With r²SCAN, we obtain for a Ga interstitial (Ga(i)) in orthorhombic nickel monosilicide in #62 (remark: with one Ni atom pushed out of its site, with the framework broken) a binding energy Eb of one inserted Ga atom of -2.47 eV.

Calculations on a Ga interstitial (Ga(i)) in Sc8C3N in #166 with r²SCAN yield a binding energy Eb of one inserted Ga atom of -0.88 eV, a ΔV on adding one Ga atom of 21.8 Å^3 and a ΔM_tot of the cell on adding one Ga atom of 0.00 μ_B.

With r²SCAN, we obtain for a Ga interstitial (Ga(i)) in YZr5N4 in #12 a binding energy Eb of one inserted Ga atom of -1.00 eV, a ΔV on adding one Ga atom of 17.4 Å^3 and a ΔM_tot of the cell on adding one Ga atom of 0.00 μ_B.

With r²SCAN+rVV10, we obtain for a Ga interstitial (Ga(i)) in BiIn2Te3 in #71 a binding energy Eb of one inserted Ga atom of -1.05 eV, a ΔV on adding one Ga atom of 36.8 Å^3 and a ΔM_tot of the cell on adding one Ga atom of 0.00 μ_B.